- BeZn2CdSeTe3 [Pm]: MS2 (remark: doubtful: it includes the strain energy of another functional's geometry) ΔH_mix relative to BeZn3SeTe3 (Amm2) and BeCd3SeTe3 (Amm2) 14.53 meV atom⁻¹